With HISS, we obtain for Cr2Al (P-3m1) a calculated band gap of 0.0 eV.

Calculations on Bi substituting for Mo in Mo2GaC MAX phase (P63/mmc) (1 in 16) with r2SCAN-L yield a mean density of states in a window of roughly ±0.4 eV centred on EF of 0.613 states/eV per atom.

Calculations on a free-standing 2D crystal of BiFSe2Sr with PBEsol yield a conduction band minimum below the vacuum level of 4.4 eV.

With HSE06, we obtain for Ga substituting for In in Ca2Zn3In (Cm) (1 in 4) a mean density of states in a window of roughly ±0.4 eV centred on EF of 0.384 states/eV per atom.

With HSE06, we obtain for orthorhombic NbO5V (No. 62) a calculated widest gap in the density of states around EF of 3.268 eV and a calculated ε(lowest unoccupied) − ε(highest occupied) of 3.268 eV.

With rVV10, we obtain for substitutional Ta on the Ti site (Ta_{Ti}) (site 2 of 3) in monoclinic MgNi6Ti5 (No. 12) (1-in-10 replacement) (remark: doubtful: it includes the strain energy of another functional's geometry) a substitutional energy of 0.7 eV.

With r2SCAN, we obtain for triclinic Ge5O24SiZn12 (No. 1) a calculated density of 4.697 g/cm³, an average nearest-neighbor distance ⟨dNN⟩ of 1.792 Å, a lattice constant a of 8.784 Å, a b lattice parameter of 8.785 Å, a c-axis lattice parameter of 8.789 Å and an avg. distance from Si to its 4 NNs of 1.640 Å.

With r2SCAN, we obtain for the (10-11) rhombohedral S3Sr4 surface (No. 166) (d_slab = 10.9 Å) an average nearest-neighbor distance ⟨dNN⟩ of 2.864 Å, a slab thickness d between the centres of the outermost atoms of 10.22 Å and a closest atom–atom distance of 2.714 Å.